[DD-r2SCAN] InP (indium phosphide), Se_P-H_i, ground-state structure at each charge state q: P_min (q = 0), lowest principal value of the elastic dipole tensor P_ij (P > 0 for expansion) = 4.5 eV, intermediate eigenvalue of the elastic dipole tensor in charge state 0 (positive for lattice expansion) = 4.5 eV, maximum eigenvalue of the elastic dipole tensor P_ij for q = 0 (positive = expansive) = 4.8 eV
[HSE06] AlN (aluminum nitride), Hf_Al-V_N, total magnetic moment 1 μB for q = +3 and 0 μB for q = +2 (remark: the pair isn't bound at some charges; such energies were too low in their lab check): classical (Franck-Condon) emission energy for radiative electron capture at charge +3 = 4.05 eV, vertical optical transition energy for hole ionization at q = +3 = 1.54 eV
[r2SCAN on HSE06 geometries] monoclinic hafnium oxide (P2_1/c), Nb_Hf-Y_Hf, charge -1, spin 1/2, about C1 symmetry, nucleus: Hf with 7 O at 2.01 to 2.28 Å, 3.4 Å from the atom with the most spin (remark: hardly checked against measurements for such a metal; the isotropic part lacks core polarization): Hf-177 isotropic HFCC = 4.55 MHz, ¹⁷⁷Hf anisotropic hyperfine parameter b (A∥ = a + 2b) = 0.48 MHz
[HSE06] O vacancy with 2 H atoms added near the interface between HfO2 and GaN(0001), Ga-face (0001) GaN/a-HfO2 interface 1, 0.8 Å into the HfO2 (remark: one site in one model; the passivant doesn't stay bonded at the defect; includes a wider rearrangement of the stack; this method missed its lab check): E(+4/+2) − E_V, with E_V of GaN = 1.11 eV
[ωB97M-V//r2SCAN+rVV10] (11-20) surface of α-AlF3, ligand transfer F* + TiCl4 → Cl* + TiFCl3, which hands Cl to a top Al atom (originally bonded to 5 F), 1.39 nm^2 surface supercell (remark: not checked against measurements): ΔE of the deepest bound state found vs. the separated reactants = -1.82 eV, energy of the separated products relative to the most strongly bound state found = 1.82 eV
[rev-vdW-DF2] OH-terminated α-cristobalite SiO2(101) with 4.9 single Si-OH groups per nm², band of the torsion of OH bonded to Si (one mode per cell) at the reacting site before the step Hf-O-H* + HfCl4 → Hf-O-HfCl3* + HCl (earlier: HfCl4 binds at O-H and loses Cl as HCl, then H2O replaces the grafted group's Cl with OH, releasing HCl (three times)), supercell cross-section 1.6 nm² (remark: such values missed their lab check in r2SCAN+rVV10): harmonic frequency = 799 1/cm
[HSE06] wurtzite ZnO (P63mc), Ag on Zn's site next to In on Zn's site, charge +1, spin 1/2, about C1 symmetry, nucleus: In with 4 O at 2.01 to 2.06 Å, part of the defect, 3.55 Å from the atom with the most spin: quadrupolar coupling constant C_Q of ¹¹⁵In = -95.6 MHz, asymmetry parameter η = 0.43, spin density integrated over the atom's Voronoi cell = 0.000 electrons
[r2SCAN-D4/SMD//B3LYP-D4] the aqueous cleavage of the Si-O bond of SiF3-OSi(OH)3 (a cluster model of SiO2) by water, 6 further explicit waters, in pure water, associative path (remark: this method missed its lab check; the vibrations don't confirm a saddle): Gibbs free energy change at 25 °C on going from the separated reactants to transition state 4 (breaking of the Si-O bond) = 10.8 kJ mol⁻¹